Computed values

1. C$_{2}$H$_{2}$* → 2 CH* on Ru(10-11): harmonic transition-state theory on r²SCAN+rVV10//rev-vdW-DF2 (remark: the same calculation in rev-vdW-DF2 missed its lab check on barriers) log10 of the forward rate constant in s⁻¹ (200 °C) 9.4, log10 of the forward rate constant in s⁻¹ (300 °C) 10.0, log10 of the forward rate constant in s⁻¹ (400 °C) 10.5, log10 of the backward rate constant in s⁻¹ (300 °C, per site at unit coverages) -2.0, log10 of the reaction probability per collision from the gas (300 °C) 0.0